Computed values

compound; system; method; remark; result
[HfF(H₂O)₇]³⁺ in aqueous solution; DD-8 geometry, singlet; ωB97M-V/SMD//B3LYP-D4 with 12 explicit outer waters; -; total intrinsic atomic orbital charge on the outer waters 0.95 e
ZB gallium monoarsenide; F interstitial, defect charge -1, carrier-phonon scattering not included; HSE06 (partly with r2SCAN force constants) + T-matrix and Boltzmann transport; "the same calculation in r2SCAN missed its lab check on dopants that give free carriers; the defect's scattering is probably a little low"; "lattice thermal conductivity at 300 K (1e17 defects/cm³) 46.1 W/(m K); lattice thermal conductivity at 300 K (1e18 defects/cm³) 45.2 W/(m K); lattice thermal conductivity at 300 K (1e19 defects/cm³) 40.6 W/(m K); lattice thermal conductivity at 300 K (1e20 defects/cm³) 25.9 W/(m K); lattice thermal conductivity at 300 K (1e21 defects/cm³) 10.0 W/(m K)"
model native oxide of W: a-WO₃, 4.1 OH nm⁻²; reaction Hf(MeCp)2Me2 → Hf(MeCp)2Me* + Me* (Hf(MeCp)2Me2 = dimethylbis(methylcyclopentadienyl)hafnium), surface cell area 1.46 nm²; rev-vdW-DF2//r2SCAN+rVV10; "r2SCAN+rVV10 missed its lab check on barriers; one patch of a glass that a learned potential made"; "activation barrier (from the adsorbed state) 0.76 eV; transition-state energy (relative to the separated reactants) -0.11 eV"
single Ni atom on suspended 1H-MoS₂ monolayer with a 21.8° 5-7 tilt grain boundary having Mo-Mo bonds; as-landed position, N_sheet = 120 with PBC; r2SCAN+rVV10; the cell has a second, opposite boundary; "highest filled level relative to the vacuum (on the atom's side) -5.56 eV; lowest empty level relative to the vacuum (on the atom's side) -5.43 eV"